Simulation summary

Formula  Space group  Case  Theory  Remark  Result
Sn2HgSr4  R-3m  Bi substituting for Sn (BiSn), 1 in 8  PBEsol+D3(BJ)  -  largest atomic spin magnetic moment 0.015 μ_B
GaSc3O  Cmcm  -  HSE06  -  average volume per atom 17 Å3/atom
Al3GaN2As2  Pm  Sn substituting for Al (SnAl) (site 1 of 3), 1 in 12  r2SCAN  -  substitution energy E_sub 2.3 eV
ZnRu2O6  P42/mnm  -  r2SCAN  -  electronic DOS in a window of about ±0.4 eV centered on the Fermi energy 0.560 states/eV per atom
RbLiCrO4  P63  F substituting for O (5-fold site), 1 in 24  HSE06  -  theoretical maximum bandgap in the neighbourhood of the Fermi energy 2.082 eV; theoretical energy of the lowest unoccupied state relative to the highest occupied state 2.037 eV; net spin magnetization integrated over the cell 1 μ_B; largest atomic spin magnetic moment 0.744 μ_B
americium trichloride(0001) slab  P63/m  8.2 Å film  LDA+U  -  largest atomic spin magnetic moment 5.771 μ_B
Zr2HfC3(10-10) slab  P-3m1  8.5 Å film  HSE06  -  theoretical bandgap 0.0 eV
Ni4InSn6  I-42m  -  PBEsol  -  C33 147.1 GPa; C44 35.11 GPa; Voigt-Reuss-Hill Poisson ratio ν_VRH 0.355; vL (polycrystal) 4.009 km/s; transverse wave speed cT in a polycrystalline solid 1.899 km/s; Debye temperature ΘD from the average sound velocity 237.8 K
PtPdCaGe2  I-4m2  neutral Ca vacancy (VCa), 25-atom cell  optB88-vdW  -  electronic DOS in a window of about ±0.4 eV centered on the Fermi energy 0.511 states/eV per atom
La2FeCoO6  R-3  -  AM05  -  largest atomic spin magnetic moment 3.474 μ_B
LiCNS  Pnma  (010) surface, 3.6 Å film  vdW-DF3-opt2  doubtful: it includes the strain energy of another functional's geometry  surface energy γ 0.2 J/m²
Pt3Np  P63/mmc  neutral Np vacancy (VNp) (site 1 of 2), 32-atom cell  r2SCAN  -  electronic DOS in a window of about ±0.4 eV centered on the Fermi energy 0.696 states/eV per atom; electron spin polarization in an energy window around EF 39.25 %; net spin magnetization integrated over the cell 20.87 μ_B; largest atomic spin magnetic moment 3.068 μ_B
Co4Pd  R-3m  (10-11) surface, 4.4 Å film  HSE06  doubtful: the cells may be in different spin or electronic states, so their differences needn't come from the stated change  total magnetic moment per atom 1.7 μB per atom
V6HfGe6(10-11) slab  P6/mmm  11.7 Å film  r2SCAN+SOC  doubtful: it includes the strain energy of another functional's geometry  surface energy γ 2.0 J/m²
delta′-dititanium nitride(101) slab  -  7.4 Å film  HISS  -  vacuum work function 2.7 eV
ScMg11B4N12  Cmmm  middle pair  PBEsol  doubtful  binding energy Eb of the defect pair (negative for attraction) 0.335 eV
KMnCl3  P4/mbm  -  HSE06  not the ground state  theoretical bandgap 3.9 eV
MoW9Si17  C2  -  HSE06  -  theoretical energy of the lowest unoccupied state relative to the highest occupied state 0.000 eV
Cu10ZrSr  Pmmm  -  r2SCAN+rVV10  -  electronic DOS in a window of about ±0.4 eV centered on the Fermi energy 0.520 states/eV per atom
In3Sc2Sr(101) slab  P4/mmm  3.5 Å film  HSE06  -  vacuum work function 3.5 eV
Al2Zn4Ca(101) slab  I4/mmm  8.2 Å film  HSE06  doubtful: it includes the strain energy of another functional's geometry  surface energy γ 0.8 J/m²
Ag3Na2KP2  R-3m  neutral H interstitial defect (H_i), 32-atom cell  r2SCAN  -  maximum host-atom displacement 0.277 Å
IrRuLaAs2  I-4m2  -  HSE06  -  theoretical bandgap 0.0 eV
Sn4SiGe5  Cm  Sb substituting for Sn (SbSn) (site 2 of 4), 1 in 12  r2SCAN  -  substitution energy E_sub 0.6 eV